amorphous In-Zn oxide (In:Zn = 1:3), O atom (bonded to 2 In and 2 Zn at 2.03 to 2.28 Å), defect-free, quenched sample 6 / r2SCAN meta-GGA (remark: such values missed their lab check; a learned potential made the glass) / NQCC C_Q for ¹⁷O: 2.33 MHz / EFG asymmetry parameter η: 0.45
ZrCl4 adsorbed on GaAs(110), with one OH on each top Ga and one H on each top As, coverage 0.74 per nm², intact / r2SCAN+rVV10 (remark: not checked against measurements; the surface is metastable, as it has a lower form; at best metastable, as a reacted form is lower in r2SCAN+rVV10) / energy of adsorption, negative when adsorption is favorable: -1.70 eV
cubic BAs in F-43m, Ir on B's site / HSE06 hybrid DFT / nearest-neighbor Ir-As distance (charge state 0): 2.25 Å / displacement of Ir from the lattice site in charge state 0: 0.28 Å / nearest-neighbor Ir-As distance (charge state -1): 2.26 Å / displacement of Ir from the lattice site in charge state -1: 0.28 Å
AlMo₃ in Pm-3n, free-standing 0.56 nm diameter [100] nanowire, 8 atoms/cell, cell formula Al₂Mo₆, 300 K, I ∥ wire axis / PBEsol on rescaled r2SCAN geometries (remark: not checked against measurements) / ballistic conductance at E − E_F = -0.2 eV: 4.95 G₀ / ballistic conductance at E − E_F = -0.1 eV: 5.54 G₀ / ballistic conductance at E − E_F = +0.1 eV: 4.25 G₀ / ballistic conductance at E − E_F = +0.2 eV: 5.54 G₀